Computed values

baddeleyite (O₂Zr), strontium incorporated on the zirconium sublattice, total magnetization (μB): 0 for q = 0, 1 for q = -1, metastable minimum for q = -1 | r²SCAN (remark: one charge is never the lowest (negative U); one vibration describes it poorly; from an extrapolated curve; such values missed their lab check) | Huang–Rhys factor in charge state 0, starting from the geometry of charge state -1 34 | Huang–Rhys factor in charge state -1, starting from the geometry of charge state 0 100